We ran DFT (r2SCAN) on hafnium hydride (HfH) in P4_2/mmc and found that its enthalpy of formation is -0.45 eV atom⁻¹.

When TiGe2TeF6 in P1 (no spin) is calculated with r²SCAN+D4, the enthalpy of formation is -2.41 eV atom⁻¹.